## sapphire (alumina), fluorine-for-oxygen substitution (F_O), defect charge +1, concentration 1e20 cm⁻³, carrier-phonon scattering not included
HSE06 (partly with r2SCAN force constants) + T-matrix and Boltzmann transport results
remark: the same calculation in r2SCAN missed its lab check on dopants that give free carriers; the defect's scattering is probably a little low
mode-averaged phonon-defect scattering rate at 2 THz with only the interatomic force constants (IFCs) perturbed: 0.16 ns⁻¹
mode-averaged phonon-defect scattering rate at 3 THz with only the interatomic force constants (IFCs) perturbed: 0.86 ns⁻¹
mode-averaged phonon-defect scattering rate at 4 THz with only the interatomic force constants (IFCs) perturbed: 2.9 ns⁻¹
mode-averaged phonon-defect scattering rate at 6 THz with only the interatomic force constants (IFCs) perturbed: 19 ns⁻¹
mode-averaged phonon-defect scattering rate at 8 THz with only the interatomic force constants (IFCs) perturbed: 41 ns⁻¹
mode-averaged phonon-defect scattering rate at 12 THz with only the interatomic force constants (IFCs) perturbed: 82 ns⁻¹

## zinc-blende aluminum phosphide, indium-for-aluminum substitution (In_Al), neutral point defects, number density 1·10²⁰ cm⁻³
PBEsol (partly with r2SCAN force constants) + T-matrix and Boltzmann transport results
remark: the same calculation in r2SCAN missed its lab check
mode-averaged phonon-defect scattering rate at 1 THz with only the interatomic force constants (IFCs) perturbed: 0.0061 ns⁻¹
mode-averaged phonon-defect scattering rate at 1.5 THz with only the interatomic force constants (IFCs) perturbed: 0.046 ns⁻¹
mode-averaged phonon-defect scattering rate at 2 THz with only the interatomic force constants (IFCs) perturbed: 0.26 ns⁻¹
mode-averaged phonon-defect scattering rate at 3 THz with only the interatomic force constants (IFCs) perturbed: 9.9 ns⁻¹
mode-averaged phonon-defect scattering rate at 4 THz with only the interatomic force constants (IFCs) perturbed: 29 ns⁻¹
mode-averaged phonon-defect scattering rate at 6 THz with only the interatomic force constants (IFCs) perturbed: 13 ns⁻¹

## cubic diamond (carbon), interstitial cobalt atom (Co_i), defect charge -1, concentration 1e20 cm⁻³, carrier-phonon scattering not included
PBEsol (partly with r2SCAN force constants) + T-matrix and Boltzmann transport results
remark: the same calculation in r2SCAN missed its lab check on dopants that give free carriers; from a small supercell, whose images affect the defect strongly
mode-averaged phonon-defect scattering rate at 4 THz with only the interatomic force constants (IFCs) perturbed: 5.3 ns⁻¹
mode-averaged phonon-defect scattering rate at 6 THz with only the interatomic force constants (IFCs) perturbed: 52 ns⁻¹
mode-averaged phonon-defect scattering rate at 8 THz with only the interatomic force constants (IFCs) perturbed: 380 ns⁻¹
mode-averaged phonon-defect scattering rate at 12 THz with only the interatomic force constants (IFCs) perturbed: 240 ns⁻¹
mode-averaged phonon-defect scattering rate at 16 THz with only the interatomic force constants (IFCs) perturbed: 210 ns⁻¹
mode-averaged phonon-defect scattering rate at 24 THz with only the interatomic force constants (IFCs) perturbed: 180 ns⁻¹

## zinc-blende gallium antimonide, germanium-for-gallium substitution (Ge_Ga), defect charge +1, concentration 1e20 cm⁻³, carrier-phonon scattering not included
HSE06 (partly with r2SCAN force constants) + T-matrix and Boltzmann transport results
remark: the same calculation in r2SCAN missed its lab check on dopants that give free carriers; the defect's scattering is probably a little low; the change in the bonds probably reaches beyond the atoms calculated
mode-averaged phonon-defect scattering rate at 0.5 THz with only the interatomic force constants (IFCs) perturbed: 0.0022 ns⁻¹
mode-averaged phonon-defect scattering rate at 1 THz with only the interatomic force constants (IFCs) perturbed: 0.043 ns⁻¹
mode-averaged phonon-defect scattering rate at 1.5 THz with only the interatomic force constants (IFCs) perturbed: 1.6 ns⁻¹
mode-averaged phonon-defect scattering rate at 2 THz with only the interatomic force constants (IFCs) perturbed: 8.9 ns⁻¹
mode-averaged phonon-defect scattering rate at 3 THz with only the interatomic force constants (IFCs) perturbed: 1.4 ns⁻¹

## 4H-silicon carbide, lanthanum-for-silicon substitution (La_Si), 1×10²⁰ cm⁻³ defects of charge -1 on quasi-cubic Si sites of the 4H lattice, ignoring scattering by free carriers
PBEsol (partly with r2SCAN force constants) + T-matrix and Boltzmann transport results
remark: the same calculation in r2SCAN missed its lab check on dopants that give free carriers; the defect's scattering is probably a little low; from a small supercell, whose images affect the defect strongly
mode-averaged phonon-defect scattering rate at 2 THz with only the interatomic force constants (IFCs) perturbed: 1.3 ns⁻¹
mode-averaged phonon-defect scattering rate at 3 THz with only the interatomic force constants (IFCs) perturbed: 10 ns⁻¹
mode-averaged phonon-defect scattering rate at 4 THz with only the interatomic force constants (IFCs) perturbed: 120 ns⁻¹
mode-averaged phonon-defect scattering rate at 6 THz with only the interatomic force constants (IFCs) perturbed: 180 ns⁻¹
mode-averaged phonon-defect scattering rate at 8 THz with only the interatomic force constants (IFCs) perturbed: 120 ns⁻¹
mode-averaged phonon-defect scattering rate at 12 THz with only the interatomic force constants (IFCs) perturbed: 62 ns⁻¹

## periclase (magnesium oxide), phosphorus-for-oxygen substitution (P_O), defect charge -1, concentration 1e20 cm⁻³, carrier-phonon scattering not included
PBEsol (partly with r2SCAN force constants) + T-matrix and Boltzmann transport results
remark: the same calculation in r2SCAN missed its lab check on dopants that give free carriers; the defect's scattering is probably a little low
mode-averaged phonon-defect scattering rate at 2 THz with only the interatomic force constants (IFCs) perturbed: 0.32 ns⁻¹
mode-averaged phonon-defect scattering rate at 3 THz with only the interatomic force constants (IFCs) perturbed: 2.3 ns⁻¹
mode-averaged phonon-defect scattering rate at 4 THz with only the interatomic force constants (IFCs) perturbed: 13 ns⁻¹
mode-averaged phonon-defect scattering rate at 6 THz with only the interatomic force constants (IFCs) perturbed: 340 ns⁻¹
mode-averaged phonon-defect scattering rate at 8 THz with only the interatomic force constants (IFCs) perturbed: 170 ns⁻¹
mode-averaged phonon-defect scattering rate at 12 THz with only the interatomic force constants (IFCs) perturbed: 260 ns⁻¹

## zinc-blende aluminum arsenide, phosphorus-for-aluminum substitution (P_Al), neutral point defects, number density 1·10²⁰ cm⁻³
HSE06 (partly with r2SCAN force constants) + T-matrix and Boltzmann transport results
remark: the same calculation in r2SCAN missed its lab check; from a small supercell, whose images affect the defect strongly; the force constants are rough
mode-averaged phonon-defect scattering rate at 0.5 THz with only the interatomic force constants (IFCs) perturbed: 0.34 ns⁻¹
mode-averaged phonon-defect scattering rate at 1 THz with only the interatomic force constants (IFCs) perturbed: 8.7 ns⁻¹
mode-averaged phonon-defect scattering rate at 1.5 THz with only the interatomic force constants (IFCs) perturbed: 140 ns⁻¹
mode-averaged phonon-defect scattering rate at 2 THz with only the interatomic force constants (IFCs) perturbed: 220 ns⁻¹
mode-averaged phonon-defect scattering rate at 3 THz with only the interatomic force constants (IFCs) perturbed: 68 ns⁻¹
mode-averaged phonon-defect scattering rate at 4 THz with only the interatomic force constants (IFCs) perturbed: 53 ns⁻¹

## monoclinic hafnium oxide [P2_1/c, no. 14], molybdenum-for-hafnium substitution (Mo_Hf), defect charge +2, concentration 1e20 cm⁻³, carrier-phonon scattering not included
r2SCAN + T-matrix and Boltzmann transport results
remark: this method missed its lab check on dopants that give free carriers; the defect's scattering is probably a little low; the host's anharmonic force constants fit less well than usual
mode-averaged phonon-defect scattering rate at 1.5 THz with only the interatomic force constants (IFCs) perturbed: 1.4 ns⁻¹
mode-averaged phonon-defect scattering rate at 2 THz with only the interatomic force constants (IFCs) perturbed: 6.0 ns⁻¹
mode-averaged phonon-defect scattering rate at 3 THz with only the interatomic force constants (IFCs) perturbed: 34 ns⁻¹
mode-averaged phonon-defect scattering rate at 4 THz with only the interatomic force constants (IFCs) perturbed: 45 ns⁻¹
mode-averaged phonon-defect scattering rate at 6 THz with only the interatomic force constants (IFCs) perturbed: 65 ns⁻¹
mode-averaged phonon-defect scattering rate at 8 THz with only the interatomic force constants (IFCs) perturbed: 83 ns⁻¹

## monoclinic gallium oxide, arsenic-for-oxygen substitution (As_O), three-coordinate oxygen site (two Ga_tet neighbors), defect charge -1, As relaxed off-center, electron–phonon scattering not included, 1 × 10²⁰ defects per cm³
PBEsol (partly with r2SCAN force constants) + T-matrix and Boltzmann transport results
remark: the same calculation in r2SCAN missed its lab check on dopants that give free carriers; the defect's scattering is probably a little low; the longest shear waves are probably too slow
mode-averaged phonon-defect scattering rate at 1 THz with only the interatomic force constants (IFCs) perturbed: 1.2 ns⁻¹

## wurtzite gallium nitride [P6_3mc, no. 186], antimony-for-gallium substitution (Sb_Ga), defect charge +2, concentration 1e20 cm⁻³, carrier-phonon scattering not included
PBEsol (partly with r2SCAN force constants) + T-matrix and Boltzmann transport results
remark: the same calculation in r2SCAN missed its lab check on dopants that give free carriers; the defect's scattering is probably a little low
mode-averaged phonon-defect scattering rate at 1 THz with only the interatomic force constants (IFCs) perturbed: 0.011 ns⁻¹
mode-averaged phonon-defect scattering rate at 1.5 THz with only the interatomic force constants (IFCs) perturbed: 0.065 ns⁻¹
mode-averaged phonon-defect scattering rate at 2 THz with only the interatomic force constants (IFCs) perturbed: 0.24 ns⁻¹
mode-averaged phonon-defect scattering rate at 3 THz with only the interatomic force constants (IFCs) perturbed: 1.6 ns⁻¹
mode-averaged phonon-defect scattering rate at 4 THz with only the interatomic force constants (IFCs) perturbed: 13 ns⁻¹
mode-averaged phonon-defect scattering rate at 6 THz with only the interatomic force constants (IFCs) perturbed: 25 ns⁻¹

## beta-silicon nitride [P6_3/m, no. 176], oxygen-for-nitrogen substitution (O_N), +1 charged defects on the threefold-axis N site (2c), 1×10^20 per cm³, phonon scattering by free carriers not included
HSE06 (partly with r2SCAN force constants) + T-matrix and Boltzmann transport results
remark: the same calculation in r2SCAN missed its lab check on dopants that give free carriers; the defect's scattering is probably a little low; this method makes the pure crystal's conductivity far too high
mode-averaged phonon-defect scattering rate at 2 THz with only the interatomic force constants (IFCs) perturbed: 0.019 ns⁻¹
mode-averaged phonon-defect scattering rate at 3 THz with only the interatomic force constants (IFCs) perturbed: 0.34 ns⁻¹
mode-averaged phonon-defect scattering rate at 4 THz with only the interatomic force constants (IFCs) perturbed: 0.31 ns⁻¹
mode-averaged phonon-defect scattering rate at 6 THz with only the interatomic force constants (IFCs) perturbed: 3.6 ns⁻¹
mode-averaged phonon-defect scattering rate at 8 THz with only the interatomic force constants (IFCs) perturbed: 13 ns⁻¹
mode-averaged phonon-defect scattering rate at 12 THz with only the interatomic force constants (IFCs) perturbed: 19 ns⁻¹

## ZnInGaO4 [R3m], Al on Zn's site, ordered model, charge +1, no free-carrier scattering, 1e20 defects/cm³
HSE06 (partly with r2SCAN force constants) + T-matrix and Boltzmann transport results
remark: the same calculation in r2SCAN missed its lab check on dopants that give free carriers; the defect's scattering is probably a little low; the real, disordered material conducts heat much less well
mode-averaged phonon-defect scattering rate at 0.5 THz with only the interatomic force constants (IFCs) perturbed: 0.0063 ns⁻¹
mode-averaged phonon-defect scattering rate at 1 THz with only the interatomic force constants (IFCs) perturbed: 0.098 ns⁻¹
mode-averaged phonon-defect scattering rate at 1.5 THz with only the interatomic force constants (IFCs) perturbed: 0.60 ns⁻¹
mode-averaged phonon-defect scattering rate at 2 THz with only the interatomic force constants (IFCs) perturbed: 2.6 ns⁻¹
mode-averaged phonon-defect scattering rate at 3 THz with only the interatomic force constants (IFCs) perturbed: 18 ns⁻¹
mode-averaged phonon-defect scattering rate at 4 THz with only the interatomic force constants (IFCs) perturbed: 27 ns⁻¹

## cubic BAs [F-43m], Cr on B's site, neutral, 3 unpaired electrons, 1e20 defects/cm³
r2SCAN + T-matrix and Boltzmann transport results
remark: this method missed its lab check; leaves out scattering by the defect's spin or reorientation; rough, as an atom is too loosely held to be harmonic
mode-averaged phonon-defect scattering rate at 1.5 THz with only the interatomic force constants (IFCs) perturbed: 100 ns⁻¹
mode-averaged phonon-defect scattering rate at 2 THz with only the interatomic force constants (IFCs) perturbed: 51 ns⁻¹
mode-averaged phonon-defect scattering rate at 3 THz with only the interatomic force constants (IFCs) perturbed: 42 ns⁻¹
mode-averaged phonon-defect scattering rate at 4 THz with only the interatomic force constants (IFCs) perturbed: 150 ns⁻¹
mode-averaged phonon-defect scattering rate at 6 THz with only the interatomic force constants (IFCs) perturbed: 86 ns⁻¹
mode-averaged phonon-defect scattering rate at 8 THz with only the interatomic force constants (IFCs) perturbed: 73 ns⁻¹

## wurtzite zinc oxide [P6_3mc, no. 186], indium-for-zinc substitution (In_Zn), defect charge +1, concentration 1e20 cm⁻³, carrier-phonon scattering not included
PBEsol (partly with r2SCAN force constants) + T-matrix and Boltzmann transport results
remark: the same calculation in r2SCAN missed its lab check on dopants that give free carriers; the defect's scattering is probably a little low; the longest shear waves are probably too slow
mode-averaged phonon-defect scattering rate at 0.5 THz with only the interatomic force constants (IFCs) perturbed: 0.010 ns⁻¹
mode-averaged phonon-defect scattering rate at 1 THz with only the interatomic force constants (IFCs) perturbed: 0.15 ns⁻¹

## cubic gallium arsenide, interstitial molybdenum atom (Mo_i), neutral point defects, number density 1·10²⁰ cm⁻³
PBEsol (partly with r2SCAN force constants) + T-matrix and Boltzmann transport results
remark: the same calculation in r2SCAN missed its lab check; from a small supercell, whose images affect the defect strongly; the force constants are rough
mode-averaged phonon-defect scattering rate at 0.5 THz with only the interatomic force constants (IFCs) perturbed: 0.050 ns⁻¹
mode-averaged phonon-defect scattering rate at 1 THz with only the interatomic force constants (IFCs) perturbed: 1.5 ns⁻¹
mode-averaged phonon-defect scattering rate at 1.5 THz with only the interatomic force constants (IFCs) perturbed: 120 ns⁻¹
mode-averaged phonon-defect scattering rate at 2 THz with only the interatomic force constants (IFCs) perturbed: 100 ns⁻¹
mode-averaged phonon-defect scattering rate at 3 THz with only the interatomic force constants (IFCs) perturbed: 86 ns⁻¹
mode-averaged phonon-defect scattering rate at 4 THz with only the interatomic force constants (IFCs) perturbed: 79 ns⁻¹

## wurtzite AlN [P63mc], Bi on Al's site, charge +2, no free-carrier scattering, 1e20 defects/cm³
HSE06 (partly with r2SCAN force constants) + T-matrix and Boltzmann transport results
remark: the same calculation in r2SCAN missed its lab check on dopants that give free carriers; the defect's scattering is probably a little low; from a small supercell, whose images affect the defect strongly
mode-averaged phonon-defect scattering rate at 2 THz with only the interatomic force constants (IFCs) perturbed: 0.20 ns⁻¹
mode-averaged phonon-defect scattering rate at 3 THz with only the interatomic force constants (IFCs) perturbed: 1.2 ns⁻¹
mode-averaged phonon-defect scattering rate at 4 THz with only the interatomic force constants (IFCs) perturbed: 4.5 ns⁻¹
mode-averaged phonon-defect scattering rate at 6 THz with only the interatomic force constants (IFCs) perturbed: 51 ns⁻¹
mode-averaged phonon-defect scattering rate at 8 THz with only the interatomic force constants (IFCs) perturbed: 93 ns⁻¹
mode-averaged phonon-defect scattering rate at 12 THz with only the interatomic force constants (IFCs) perturbed: 47 ns⁻¹

## c-boron phosphide, interstitial sodium atom (Na_i), defect charge +1, concentration 1e20 cm⁻³, carrier-phonon scattering not included
HSE06 (partly with r2SCAN force constants) + T-matrix and Boltzmann transport results
remark: the same calculation in r2SCAN missed its lab check on dopants that give free carriers
mode-averaged phonon-defect scattering rate at 1.5 THz with only the interatomic force constants (IFCs) perturbed: 0.029 ns⁻¹
mode-averaged phonon-defect scattering rate at 2 THz with only the interatomic force constants (IFCs) perturbed: 0.093 ns⁻¹
mode-averaged phonon-defect scattering rate at 3 THz with only the interatomic force constants (IFCs) perturbed: 0.49 ns⁻¹
mode-averaged phonon-defect scattering rate at 4 THz with only the interatomic force constants (IFCs) perturbed: 1.6 ns⁻¹
mode-averaged phonon-defect scattering rate at 6 THz with only the interatomic force constants (IFCs) perturbed: 11 ns⁻¹
mode-averaged phonon-defect scattering rate at 8 THz with only the interatomic force constants (IFCs) perturbed: 63 ns⁻¹

## c-indium oxide, fluorine-for-oxygen substitution (F_O), defect charge +1, concentration 1e20 cm⁻³, carrier-phonon scattering not included
PBEsol (partly with r2SCAN force constants) + T-matrix and Boltzmann transport results
remark: the same calculation in r2SCAN missed its lab check on dopants that give free carriers; the defect's scattering is probably a little low; the change in the bonds probably reaches beyond the atoms calculated
mode-averaged phonon-defect scattering rate at 0.5 THz with only the interatomic force constants (IFCs) perturbed: 0.0042 ns⁻¹
mode-averaged phonon-defect scattering rate at 1 THz with only the interatomic force constants (IFCs) perturbed: 0.078 ns⁻¹
mode-averaged phonon-defect scattering rate at 1.5 THz with only the interatomic force constants (IFCs) perturbed: 0.47 ns⁻¹
mode-averaged phonon-defect scattering rate at 2 THz with only the interatomic force constants (IFCs) perturbed: 1.9 ns⁻¹
mode-averaged phonon-defect scattering rate at 3 THz with only the interatomic force constants (IFCs) perturbed: 13 ns⁻¹
mode-averaged phonon-defect scattering rate at 4 THz with only the interatomic force constants (IFCs) perturbed: 17 ns⁻¹

## B3 aluminum antimonide, copper-for-aluminum substitution (Cu_Al), defect charge -2, concentration 1e20 cm⁻³, carrier-phonon scattering not included
HSE06 (partly with r2SCAN force constants) + T-matrix and Boltzmann transport results
remark: the same calculation in r2SCAN missed its lab check on dopants that give free carriers; the defect's scattering is probably a little low
mode-averaged phonon-defect scattering rate at 0.5 THz with only the interatomic force constants (IFCs) perturbed: 0.018 ns⁻¹
mode-averaged phonon-defect scattering rate at 1 THz with only the interatomic force constants (IFCs) perturbed: 0.37 ns⁻¹
mode-averaged phonon-defect scattering rate at 1.5 THz with only the interatomic force constants (IFCs) perturbed: 4.3 ns⁻¹
mode-averaged phonon-defect scattering rate at 2 THz with only the interatomic force constants (IFCs) perturbed: 25 ns⁻¹
mode-averaged phonon-defect scattering rate at 3 THz with only the interatomic force constants (IFCs) perturbed: 32 ns⁻¹

## zinc-blende gallium phosphide, zinc-for-gallium substitution (Zn_Ga), defect charge -1, concentration 1e20 cm⁻³, carrier-phonon scattering not included
PBEsol (partly with r2SCAN force constants) + T-matrix and Boltzmann transport results
remark: the same calculation in r2SCAN missed its lab check on dopants that give free carriers; the defect's scattering is probably a little low
mode-averaged phonon-defect scattering rate at 0.5 THz with only the interatomic force constants (IFCs) perturbed: 0.0012 ns⁻¹
mode-averaged phonon-defect scattering rate at 1 THz with only the interatomic force constants (IFCs) perturbed: 0.021 ns⁻¹
mode-averaged phonon-defect scattering rate at 1.5 THz with only the interatomic force constants (IFCs) perturbed: 0.15 ns⁻¹
mode-averaged phonon-defect scattering rate at 2 THz with only the interatomic force constants (IFCs) perturbed: 1.1 ns⁻¹
mode-averaged phonon-defect scattering rate at 3 THz with only the interatomic force constants (IFCs) perturbed: 12 ns⁻¹

## monoclinic ZrO2 [P21/c], B on Zr's site, charge -1, B relaxed off the site, like an interstitial beside a vacancy, no free-carrier scattering, 1e20 defects/cm³
PBEsol (partly with r2SCAN force constants) + T-matrix and Boltzmann transport results
remark: the same calculation in r2SCAN missed its lab check on dopants that give free carriers; the defect's scattering is probably a little low; the host's anharmonic force constants fit less well than usual
mode-averaged phonon-defect scattering rate at 1.5 THz with only the interatomic force constants (IFCs) perturbed: 9.5 ns⁻¹
mode-averaged phonon-defect scattering rate at 2 THz with only the interatomic force constants (IFCs) perturbed: 39 ns⁻¹
mode-averaged phonon-defect scattering rate at 3 THz with only the interatomic force constants (IFCs) perturbed: 150 ns⁻¹
mode-averaged phonon-defect scattering rate at 4 THz with only the interatomic force constants (IFCs) perturbed: 150 ns⁻¹
mode-averaged phonon-defect scattering rate at 6 THz with only the interatomic force constants (IFCs) perturbed: 170 ns⁻¹
mode-averaged phonon-defect scattering rate at 8 THz with only the interatomic force constants (IFCs) perturbed: 190 ns⁻¹

## BN [F-43m], As on B's site, charge +2, no free-carrier scattering, 1e20 defects/cm³
PBEsol (partly with r2SCAN force constants) + T-matrix and Boltzmann transport results
remark: the same calculation in r2SCAN missed its lab check on dopants that give free carriers; the defect's scattering is probably a little low; from a small supercell, whose images affect the defect strongly
mode-averaged phonon-defect scattering rate at 3 THz with only the interatomic force constants (IFCs) perturbed: 0.034 ns⁻¹
mode-averaged phonon-defect scattering rate at 4 THz with only the interatomic force constants (IFCs) perturbed: 0.11 ns⁻¹
mode-averaged phonon-defect scattering rate at 6 THz with only the interatomic force constants (IFCs) perturbed: 0.68 ns⁻¹
mode-averaged phonon-defect scattering rate at 8 THz with only the interatomic force constants (IFCs) perturbed: 2.5 ns⁻¹
mode-averaged phonon-defect scattering rate at 12 THz with only the interatomic force constants (IFCs) perturbed: 20 ns⁻¹
mode-averaged phonon-defect scattering rate at 16 THz with only the interatomic force constants (IFCs) perturbed: 63 ns⁻¹

## zinc-blende Ge0.5Si0.5, niobium-for-silicon substitution (Nb_Si), modeled as ordered, net defect charge -1 e, 2S = 2, defects at 1 × 10²⁶ m⁻³, scattering by free carriers omitted
r2SCAN + T-matrix and Boltzmann transport results
remark: this method missed its lab check on dopants that give free carriers; leaves out scattering by the defect's spin or reorientation; the real, disordered material conducts heat much less well
mode-averaged phonon-defect scattering rate at 0.5 THz with only the interatomic force constants (IFCs) perturbed: 0.029 ns⁻¹
mode-averaged phonon-defect scattering rate at 1 THz with only the interatomic force constants (IFCs) perturbed: 0.52 ns⁻¹
mode-averaged phonon-defect scattering rate at 1.5 THz with only the interatomic force constants (IFCs) perturbed: 3.4 ns⁻¹
mode-averaged phonon-defect scattering rate at 2 THz with only the interatomic force constants (IFCs) perturbed: 20 ns⁻¹
mode-averaged phonon-defect scattering rate at 3 THz with only the interatomic force constants (IFCs) perturbed: 140 ns⁻¹
mode-averaged phonon-defect scattering rate at 4 THz with only the interatomic force constants (IFCs) perturbed: 75 ns⁻¹

## germanium-I, hafnium substitutional (Hf_Ge), neutral, off-site Hf, vacancy–interstitial-like, defect concentration 1×10²⁰ cm⁻³
HSE06 (partly with r2SCAN force constants) + T-matrix and Boltzmann transport results
remark: the same calculation in r2SCAN missed its lab check; rough, as its electronic state depends on the k-points
mode-averaged phonon-defect scattering rate at 0.5 THz with only the interatomic force constants (IFCs) perturbed: 0.82 ns⁻¹
mode-averaged phonon-defect scattering rate at 1 THz with only the interatomic force constants (IFCs) perturbed: 87 ns⁻¹
mode-averaged phonon-defect scattering rate at 1.5 THz with only the interatomic force constants (IFCs) perturbed: 89 ns⁻¹
mode-averaged phonon-defect scattering rate at 2 THz with only the interatomic force constants (IFCs) perturbed: 90 ns⁻¹
mode-averaged phonon-defect scattering rate at 3 THz with only the interatomic force constants (IFCs) perturbed: 130 ns⁻¹
mode-averaged phonon-defect scattering rate at 4 THz with only the interatomic force constants (IFCs) perturbed: 240 ns⁻¹

## diamond cubic silicon, interstitial iron atom (Fe_i), 1×10^20 uncharged defects per cm³, each with 2 unpaired electrons
HSE06 (partly with r2SCAN force constants) + T-matrix and Boltzmann transport results
remark: the same calculation in r2SCAN missed its lab check; leaves out scattering by the defect's spin or reorientation; from a small supercell, whose images affect the defect strongly
mode-averaged phonon-defect scattering rate at 1 THz with only the interatomic force constants (IFCs) perturbed: 0.0020 ns⁻¹
mode-averaged phonon-defect scattering rate at 1.5 THz with only the interatomic force constants (IFCs) perturbed: 0.014 ns⁻¹
mode-averaged phonon-defect scattering rate at 2 THz with only the interatomic force constants (IFCs) perturbed: 0.070 ns⁻¹
mode-averaged phonon-defect scattering rate at 3 THz with only the interatomic force constants (IFCs) perturbed: 1.6 ns⁻¹
mode-averaged phonon-defect scattering rate at 4 THz with only the interatomic force constants (IFCs) perturbed: 19 ns⁻¹
mode-averaged phonon-defect scattering rate at 6 THz with only the interatomic force constants (IFCs) perturbed: 38 ns⁻¹

## wurtzite beryllium oxide [P6_3mc, no. 186], interstitial lithium atom (Li_i), defect charge +1, concentration 1e20 cm⁻³, carrier-phonon scattering not included
HSE06 (partly with r2SCAN force constants) + T-matrix and Boltzmann transport results
remark: the same calculation in r2SCAN missed its lab check on dopants that give free carriers; the defect's scattering is probably a little low
mode-averaged phonon-defect scattering rate at 3 THz with only the interatomic force constants (IFCs) perturbed: 0.073 ns⁻¹
mode-averaged phonon-defect scattering rate at 4 THz with only the interatomic force constants (IFCs) perturbed: 0.25 ns⁻¹
mode-averaged phonon-defect scattering rate at 6 THz with only the interatomic force constants (IFCs) perturbed: 1.4 ns⁻¹
mode-averaged phonon-defect scattering rate at 8 THz with only the interatomic force constants (IFCs) perturbed: 4.6 ns⁻¹
mode-averaged phonon-defect scattering rate at 12 THz with only the interatomic force constants (IFCs) perturbed: 47 ns⁻¹
mode-averaged phonon-defect scattering rate at 16 THz with only the interatomic force constants (IFCs) perturbed: 90 ns⁻¹

## wurtzite InN [P63mc], Ge on In's site, charge +1, no free-carrier scattering, 1e20 defects/cm³
HSE06 (partly with r2SCAN force constants) + T-matrix and Boltzmann transport results
remark: the same calculation in r2SCAN missed its lab check on dopants that give free carriers; the defect's scattering is probably a little low
mode-averaged phonon-defect scattering rate at 0.5 THz with only the interatomic force constants (IFCs) perturbed: 0.0070 ns⁻¹
mode-averaged phonon-defect scattering rate at 1 THz with only the interatomic force constants (IFCs) perturbed: 0.11 ns⁻¹
mode-averaged phonon-defect scattering rate at 1.5 THz with only the interatomic force constants (IFCs) perturbed: 0.58 ns⁻¹
mode-averaged phonon-defect scattering rate at 2 THz with only the interatomic force constants (IFCs) perturbed: 2.0 ns⁻¹
mode-averaged phonon-defect scattering rate at 3 THz with only the interatomic force constants (IFCs) perturbed: 22 ns⁻¹
mode-averaged phonon-defect scattering rate at 4 THz with only the interatomic force constants (IFCs) perturbed: 35 ns⁻¹